Calculated properties

When cubic HfIr₂Zn intermetallic (Fm-3m) is calculated with LDA+SOC (remark: doubtful), the electronic DOS in a window of about ±0.4 eV centered on the Fermi energy is 0.188 states/eV per atom.
We ran SG4 on Zr substituting for Ti in MgTi3N (R-3m) (1 in 21) and found that its electronic DOS in a window of about ±0.4 eV centered on the Fermi energy is 0.742 states/eV per atom.
We ran hybrid DFT (HSE06) on a neutral lanthanum-on-aluminum antisite (La_Al) in monoclinic lanthanum rhodium aluminum germanide La₂RhAl₄Ge₂ (C2/m) (36-atom simulation cell) and found that its electronic DOS in a window of about ±0.4 eV centered on the Fermi energy is 0.322 states/eV per atom.
When monoclinic tungsten molybdenum carbide WMo₃C₂ (P2) is calculated with hybrid DFT (HSE06), the electronic DOS in a window of about ±0.4 eV centered on the Fermi energy is 0.432 states/eV per atom.
When trigonal RhCu₃Al₆ intermetallic (P3m1) is calculated with DFT (PBEsol), the electronic DOS in a window of about ±0.4 eV centered on the Fermi energy is 0.195 states/eV per atom.
We ran AM05 on a neutral vacant tin site (Va_Sn) in tetragonal Pt₉InSn₂ intermetallic (P4/mmm) (24-atom simulation cell) and found that its electronic DOS in a window of about ±0.4 eV centered on the Fermi energy is 0.673 states/eV per atom.
When silver on the iridium site (Ag_Ir) in tetragonal Ir₂ZnAl intermetallic (P4/mmm) (1-in-16 replacement) is calculated with rev-vdW-DF2, the electronic DOS in a window of about ±0.4 eV centered on the Fermi energy is 0.261 states/eV per atom.
When Mn substituting for Ru in RuCoCu2 (P4/mmm) (1 in 9) is calculated with vdW-DF-cx, the electronic DOS in a window of about ±0.4 eV centered on the Fermi energy is 1.162 states/eV per atom, the spin polarisation of the electronic states near the Fermi level is -31.85 %, the total spin magnetic moment of the cell is 20.52 μ_B and the highest spin magnetic moment among all atomic sites is 3.048 μ_B.
We ran DFT (LDA) on triclinic ZrGe₃S₂Se₆ (P1) and found that its electronic DOS in a window of about ±0.4 eV centered on the Fermi energy is 0.387 states/eV per atom.
We ran TM on hexagonal yttrium platinum silicide Y₂PtSi₃ (P6/mmm) and found that its electronic DOS in a window of about ±0.4 eV centered on the Fermi energy is 0.337 states/eV per atom.
We ran hybrid DFT (HSE06) on lithium on the copper site (Li_Cu) (site 1 of 4) in trigonal PdAu₂Cu₄Sn₅ intermetallic (P3m1) (1-in-12 replacement) and found that its electronic DOS in a window of about ±0.4 eV centered on the Fermi energy is 0.333 states/eV per atom.
We ran optB88-vdW on magnesium on the silicon site (Mg_Si) (site 1 of 2) in trigonal diplatinum silicide (P31m) (1-in-9 replacement) and found that its electronic DOS in a window of about ±0.4 eV centered on the Fermi energy is 0.293 states/eV per atom.